compound; theory; remark; result
Fe₃Be electrode on a-SiO₂; r2SCAN meta-GGA; a learned potential made the glass; "effective work function of the metal on the dielectric 4.132 eV; work function of the separated electrode 4.207 eV"
V₃Mn electrode on a-ZrO₂; r2SCAN meta-GGA; "a learned potential made the glass; this method failed a lab check: effective work function on HfO₂"; effective work function of the metal on the dielectric 3.935 eV
crystalline Mo3TaN4 on amorphous HfO2 with 7 O/nm² between them; r2SCAN meta-GGA; "a learned potential made the glass; this method failed its lab check"; effective work function of the metal on the dielectric 5.532 eV
crystalline HfZrC₂ electrode on a-HfSiO₄; r2SCAN meta-GGA; "a learned potential made the glass; this method failed its lab check"; effective work function of the metal on the dielectric 4.651 eV
crystalline W₃ZrC₄ electrode on a-HfO₂, interfacial oxygen 2 nm⁻²; r2SCAN meta-GGA; "a learned potential made the glass; this method failed its lab check"; effective work function of the metal on the dielectric 4.880 eV
largely disordered BeTa electrode on a-ZrO₂; r2SCAN meta-GGA; "a learned potential made the glass; this method failed its lab check"; effective work function of the metal on the dielectric 3.651 eV
crystalline ScTaC₂ electrode on a-Al₂O₃, interfacial oxygen 2 nm⁻²; r2SCAN meta-GGA; "a learned potential made the glass; this method failed its lab check"; effective work function of the metal on the dielectric 3.823 eV
Cr3Zr on amorphous HfO2; r2SCAN meta-GGA; "a learned potential made the glass; this method failed a lab check: effective work function on HfO₂"; effective work function of the metal on the dielectric 3.681 eV